DFT results

When trigonal S1 Se5 Ti2 Zr1 (space group P3m1, trigonal) (in the unit cell of ZrSn2SSe5) is calculated with rVV10 (remark: doubtful: the gap is so narrow that the bands may be crossed or inverted), the theoretical minimum direct band gap is 0.067 eV.
We ran DD-RSH-CAM+SOC on monoclinic Ag3 Cl2 I2 Na1 (space group C2, monoclinic) and found that its theoretical minimum direct band gap is 4.111 eV.
We ran HSE06 on monoclinic Al1 B2 Ga1 P4 (space group Pm, monoclinic) and found that its theoretical minimum direct band gap is 1.384 eV.
When Zn2SnSiN4 (space group Pm) is calculated with HSE12, the theoretical minimum direct band gap is 1.555 eV.